Computed values

Compound; Symmetry; Method; Result
MnHfS3O12; R3c; r2SCAN+U; "one-dimensional rms displacement of Mn atoms at 298 K 0.101 angstrom; one-dimensional rms displacement of Hf atoms at 298 K 0.077 angstrom; one-dimensional rms displacement of S atoms at 298 K 0.095 angstrom; one-dimensional rms displacement of O atoms at 298 K 0.151 angstrom"
MoFe2B4; Immm; DFT (r2SCAN); "one-dimensional rms displacement of Mo atoms at 298 K 0.047 angstrom; one-dimensional rms displacement of Fe atoms at 298 K 0.057 angstrom; one-dimensional rms displacement of B atoms at 298 K 0.062 angstrom"